Within PBEsol0, NaBO₂ [C2/c] is found to have a calculated smallest direct gap of 7.495 eV. ordered Cd₀.₂₅Zn₀.₇₅Se₀.₂₅Te₀.₇₅ [R3m] was studied in r²SCAN, where its calculated smallest direct gap equals 1.363 eV. Within r2SCAN+D3(BJ)-ATM, BaPBiO₆ [P312] (on the lattice of BaVBiO6) is found to have a calculated smallest direct gap of 1.279 eV. ordered GaAs₀.₂₅Sb₀.₇₅ [Pmm2] was studied in ωB97X, where its calculated smallest direct gap equals 4.604 eV. As measured, GaAs0.25Sb0.75 (alloy, F-43m) has a band gap of 0.68 eV (polycrystal, 300 K, optical). MgZn3Se2Te2 [P3m1] (on the lattice of CdZn3Se2Te2) was studied in GW (G0W0 from HSE06), where its calculated smallest direct gap equals 1.901 eV. AuCs₃SeS [R3c] was studied in HSE, where its calculated smallest direct gap equals 2.944 eV. Within HSE, InSc₂YN₄ [Pmm2] (-2% biaxial strain in the (010) plane) is found to have a calculated smallest direct gap of 1.821 eV. Within SOGGA11, Ga2TeS [P-3m1] is found to have a calculated smallest direct gap of 1.052 eV. Within HSE, Cd₃Mg₃Se₂Te₄ [P3m1] is found to have a calculated smallest direct gap of 1.745 eV. Within QSGW, Ge2Si [P3m1] is found to have a calculated smallest direct gap of 1.591 eV. ordered Ge₀.₅Si₀.₅C [R3m] was studied in DFT-LDA, where its calculated smallest direct gap equals 1.972 eV. TlHHfF₆ [P1] was studied in TM, where its calculated smallest direct gap equals 5.632 eV. Within WC, In₄CsCl₅ [I4/m] is found to have a calculated smallest direct gap of 2.180 eV. Within HSE, Al₃BN₄ [P-43m] is found to have a calculated smallest direct gap of 4.622 eV. ordered Na₀.₅Li₁.₅BF₅ [C2/m] (-0.5% biaxial strain in the (001) plane) was studied in HISS, where its calculated smallest direct gap equals 10.96 eV, its energy relative to the unstrained cell equals 0.155 meV/atom and its mean in-plane stress, positive in tension equals -0.459 GPa. Within r²SCAN, ordered In₀.₆Al₀.₄Sb [I-4m2] is found to have a calculated smallest direct gap of 0.696 eV.